Q: What does GFN1-xTB (tight binding) give for SnSi2 (Imma) (-0.75% biaxial strain in the (001) plane)?
A: The strain energy is 0.836 meV per atom and the average of the two in-plane principal stresses (tension taken as positive) is -0.647 GPa.

Q: What does DFT-r2SCAN give for V5Al (Cmmm) (at 15 GPa)?
A: The V/N is 12.6 Å^3/atom.

Task: estimate the DFT-PBEsol result for tetragonal Sr4Se3Te (I4/mmm) (in the unit cell of Ba4Se3Te) (remark: without LO-TO splitting).
Answer: maximum zone-center phonon frequency (no LO-TO splitting) 120 1/cm

Task: estimate the SCAN result for tetragonal TaTi2W3 (P4/mmm).
Answer: formation enthalpy 0.05 eV atom⁻¹

Task: estimate the DFT (LDA) result for tetragonal KRbAl2O4 (I-4).
Answer: orientationally averaged effective hole mass (harmonic average) 1.897 m_e

Task: estimate the r2SCAN+SOC result for orthorhombic TiMo6Ga (Amm2).
Answer: V/N 15.6 Å^3/atom

Q: What does DFT-r2SCAN give for Na3AsSe4 (I-43m)?
A: The formation enthalpy is -0.85 eV atom⁻¹.

Task: estimate the DFT-PBEsol result for rhombohedral Cs2AgCl (R3m).
Answer: calculated band gap 1.44 eV